Calculated properties

| Compound | Case | Theory | Remark | Reaction energy (from the separated reactants to the adsorbed products) [eV] |
|---|---|---|---|---|
| bare Ru(0001) | reaction [C4H7O]* + MoCl5 → Cl* + [C4H7O]MoCl4* at a full inhibitor layer of butanal (bound by butanal → C4H7O* + ½ H2; 3.8 per nm²), 1.57 nm² cell | optB88-vdW//r²SCAN+rVV10 | not checked against measurements | -3.09 |